[HSE06 on r2SCAN geometries] a-InGaZnO (In:Ga:Zn = 1:4:1), O atom (bonded to 2 In and 1 Ga at 1.83 to 2.11 Å), sample 6, generated by quenching, no defect introduced (remark: such values missed their lab check; a learned potential made the glass): C_Q(¹⁷O) = 4.92 MHz
[rev-vdW-DF2] solid Bi2(Et)4, molecular crystal, SG P21/c, 2 f.u./primitive cell (remark: this method missed its lab check on differences between like compounds; melting and decomposition are ignored; this method overstates metal-organics' vapor pressures, on average over tenfold; this functional's sublimation energies depend on the pseudopotentials): log10 of the vapor pressure in Pa at 0 °C = -0.7, log10 of the vapor pressure in Pa at 25 °C = 0.8, log10 of the vapor pressure in Pa at 50 °C = 2.1, log10 of the vapor pressure in Pa at 100 °C = 4.2, subl. temp. (VP = 1 mmHg) = 323 K
[PBE0-D3(BJ)//ωB97X-D3(BJ)] gas-phase dissociative electron attachment e⁻ + MnCp(CO)2(PF3) → MnCp(CO)2 + PF3⁻ (remark: not checked against measurements; the double hybrid and the other functionals disagree; a ground state's spin is unsure): thermochemical onset at 0 K = 2.14 eV
[HSE06 hybrid DFT] cubic scandium(III) oxide (space group Ia-3), Si substituting for O (remark: the host's gap may be too narrow): ε(4+/3+) − E_v = 3.75 eV, E_c − ε(4+/3+) = 1.97 eV, ε(3+/0) − E_v = 3.85 eV, E_c − ε(3+/0) = 1.86 eV
[DFT-LDA] polar Pca2₁ Hf0.5Zr0.5O2 containing Ag on 6.25% of cation sites together with compensating O-site vacancies on 4.69% of O sites, fully relaxed, one Hf15Zr15Ag2O61 special quasirandom structure (SQS), single-domain, x_1 along the long axis and x_3 along P, with P referenced to fluorite (remark: not checked against measurements; functionals disagree widely): piezoelectric stress constant e33 = -0.87 C/m²
[rev-vdW-DF2] the reaction SiCH3* + H* → CH4* + Si* on Sc/Si-terminated ScSi(010) (axes c < a < b) (remark: not checked against measurements): reaction energy with each species adsorbed separately = -0.34 eV
[HISS] regular Si-O bond near the interface of SiO2-covered Si0.5Ge0.5(001) strained to the Si lattice constant, 0.8 Å into the amorphous SiO2 from interface 1, total charge 0, reaction: Si-O + H2 → Si-H + H-O (remark: one path at one site in one model; not checked against measurements): forward barrier height = 3.15 eV, E_a,rev = 0.80 eV, ΔE = E_final − E_initial = 2.35 eV
[RPBE//r2SCAN+rVV10] clean m-ZrO2(-111), ligand transfer O* + COF2 → O-COF* + F*, which hands F to a top Zr atom (originally bonded to 6 O), surface unit cell of 1.33 nm² (remark: not checked against measurements): reactant adsorption energy before reaction (negative means binding) = -0.73 eV, ΔE_rxn (separated reactants → product, most favourable site found) = -1.82 eV
[HSE06 (partly with r2SCAN force constants) + T-matrix and Boltzmann transport] zinc(II) selenide, H substituting for Se, defect charge +1, H in a relaxed off-site position, scattering by free carriers excluded, 1e20 defects per cm³ (remark: the same calculation in r2SCAN missed its lab check on dopants that give free carriers): average defect scattering rate of 0.5 THz phonons from mass contrast alone = 0.025 ns⁻¹, average defect scattering rate of 1 THz phonons from mass contrast alone = 0.42 ns⁻¹, average defect scattering rate of 1.5 THz phonons from mass contrast alone = 2.2 ns⁻¹, average defect scattering rate of 2 THz phonons from mass contrast alone = 9.4 ns⁻¹, average defect scattering rate of 3 THz phonons from mass contrast alone = 36 ns⁻¹
[LAK on r2SCAN geometries] a-InGaZnO (In:Ga:Zn = 10:1:1), O atom (bonded to 4 In; 3.95 Å from the defect) at interstitial H (charge -1; as H on metal; nearest metals In at 1.8 Å, Zn at 2.7 Å, In at 2.9 Å, In at 3.3 Å and Ga at 3.3 Å) (remark: such values missed their lab check; a learned potential made the glass; the structure isn't a minimum in HSE06; usually not the lowest form at this charge): C_Q(¹⁷O) = -1.17 MHz
[DD-r2SCAN] monoclinic hafnium dioxide, N substituting for O complexed with a missing O atom, on O bonded to 4 Hf at 2.20 Å on average and O bonded to 3 Hf at 2.08 Å on average, magnetization 0 μB per cell at charge +1 and 1 μB per cell at charge 0 (remark: such values missed their lab check): E_rel (q = +1, from the q = 0 geometry) = 1.23 eV, mean number of phonons emitted (Huang–Rhys factor) on relaxing in charge state +1 from the charge 0 geometry = 40, effective vibrational energy ħΩ of the charge +1 state along the +1/0 configuration coordinate = 26 meV, E_rel (q = 0, from the q = +1 geometry) = 1.20 eV, mean number of phonons emitted (Huang–Rhys factor) on relaxing in charge state 0 from the charge +1 geometry = 38, effective vibrational energy ħΩ of the charge 0 state along the +1/0 configuration coordinate = 26 meV
[r2SCAN meta-GGA] La atom inserted into amorphous TiB2, starting positions at the largest voids, after relaxation, mean over sites (remark: a learned potential made the glass): Q_B(La) at the TS of the lowest-E_a hop = 1.09 e, Bader volume of La at the transition state of the easiest hop = 19.0 Å^3, local magnetic moment of La at the transition state of the lowest-barrier jump = 0 Bohr magnetons, La nearest-neighbor distance in the transition state of the easiest hop = 2.46 angstrom